Simulation summary

| formula | case | functional | remark | result |
|---|---|---|---|---|
| indium-doped Hf<sub>0.5</sub>Zr<sub>0.5</sub>O<sub>2</sub> in the polar Pca2_1 phase, In on 12.5% of cation sites with compensating V_O on 3.12% of O sites | 0 GPa, Hf<sub>14</sub>Zr<sub>14</sub>In<sub>4</sub>O<sub>62</sub> quasirandom supercell, single configuration, single domain, 1-axis on the long axis, 3-axis on the polarization vector as defined from cubic fluorite | DFT (r2SCAN) | not checked against measurements | stiffness tensor element c<sub>44</sub> 70 GPa; stiffness tensor element c<sub>55</sub> 52 GPa; stiffness tensor element c<sub>66</sub> 90 GPa |
| XeF<sub>2</sub> bound to hydroxylated bixbyite-phase Y<sub>2</sub>O<sub>3</sub>(111), areal density of bridging OH 3.1/nm² | adsorbed without dissociation, 0.52/nm² | r²SCAN+rVV10 | at best metastable, as a reacted form is lower in r2SCAN+rVV10 | shortest Xe-Y bond length between adsorbate and surface 3.44 Å; shortest F-Y bond length between adsorbate and surface 2.45 Å; largest Xe-F bond length change, adsorbed minus free molecule 0.075 Å |
| non-crystalline In–Ga–Zn oxide with [In]:[Ga]:[Zn] = 1:3:6 | H atom (neighbours Zn at 1.59 Å (which has 3 O), Zn at 1.73 Å (4 O), Ga at 2.13 Å (3 O); nearest O at 2.43 and 2.59 Å) at an O vacancy holding one H (charge 0; as H on metal; the missing O was bonded to 1 Ga and 2 Zn; nearest metals Ga at 1.7 Å, Zn at 1.8 Å, Zn at 2.2 Å, Zn at 2.6 Å and Ga at 3.2 Å) | HSE06 on r²SCAN geometries | a learned potential made the glass; this form is never the stable one in HSE06 | atomic s spin population ρ<sub>s</sub> in the PAW sphere 0.052 electrons |
| HBr adsorbed on Si(100)-(2×1), with one H on each dimer atom | coverage 0.85 per nm², intact | RPBE-D3//r²SCAN+rVV10 | not checked against measurements | E<sub>ads</sub> (negative for stable adsorption) -0.17 eV |